First-principles data

According to r²SCAN, the V_Y^{0} defect in Ba3YSb3 (C2/c) (28-atom supercell, referenced to the pure elements) has an E_f of 4.49 eV.
At the r²SCAN level, a neutral V vacancy in TaV2W3 (P4/mmm) (24-atom cell, from the pure elements) shows an E_f of 4.25 eV.
At the r²SCAN level, the Si_Mo^{0} defect in NbWMo2Si8 (I4/mmm) (24-atom supercell, referenced to the pure elements) shows an E_f of 5.19 eV.
According to PBEsol, the V_Rh^{0} defect (next to 3 Ga and 6 Pu) in PuRhGa (P31m) (27-atom supercell, referenced to the pure elements) (remark: not the ground state) has an E_f of 1.85 eV.
According to r²SCAN, the H_i^{0} defect in CsH4AlO2F4 (C2/c) (24-atom supercell, referenced to the pure elements) has an E_f of 2.50 eV.
According to r²SCAN+SOC, the V_Te^{0} defect (site 4 of 4) in CdZn6Se3Te4 (R3m) (42-atom supercell, referenced to the pure elements) (remark: doubtful: it includes the strain energy of another functional's geometry) has an E_f of 3.42 eV.
At the r²SCAN+D3(BJ) level, a neutral As vacancy (next to 3 Al and 1 In) in InGaAlAs3 (P3m1) (24-atom cell, from the pure elements) (remark: doubtful: it includes the strain energy of another functional's geometry) shows an E_f of 3.94 eV.
At the PBEsol level, the V_O^{0} defect (site 4 of 4) in ordered PbHf0.5Ti0.5O3 (Cm) (30-atom supercell, referenced to the pure elements) shows an E_f of 5.09 eV.
At the LDA level, a neutral Zn-on-Ca antisite in CaZnSbH (P3m1) (36-atom cell, from the pure elements) shows an E_f of 3.85 eV.
At the PBEsol level, the V_Br^{0} defect in Tl2PdBr4 (P4/mmm) (28-atom supercell, referenced to the pure elements) shows an E_f of 2.14 eV.
According to HSE06, a neutral Y-on-Sr antisite in SrY3In4 (P4/mmm) (32-atom cell, from the pure elements) (remark: doubtful: it includes the strain energy of another functional's geometry) has an E_f of -0.47 eV.
At the LDA level, a neutral As vacancy (next to 2 B) in In2B2PAs3 (Cm) (32-atom cell, from the pure elements) (remark: doubtful: it includes the strain energy of another functional's geometry) shows an E_f of 0.96 eV.
At the r²SCAN+rVV10 level, a neutral C interstitial in PdCu (R-3m) (32-atom cell, Pd-rich) (remark: doubtful) shows an E_f of 1.72 eV.
At the HSE06 level, the V_Te^{0} defect (3-fold site) in Hf3PTe3 (P2_1/m) (28-atom supercell, referenced to the pure elements) (remark: doubtful: it includes the strain energy of another functional's geometry) shows an E_f of 3.14 eV.
At the HSE06 level, a neutral Ir vacancy in Sc2IrNi3 (R-3m) (24-atom cell, from the pure elements) (remark: doubtful: it includes the strain energy of another functional's geometry) shows an E_f of 3.41 eV.
At the HSE06 level, the V_C^{0} defect in CsCuC2 (P4_2/mmc) (32-atom supercell, referenced to the pure elements) (remark: doubtful: it includes the strain energy of another functional's geometry) shows an E_f of 3.66 eV.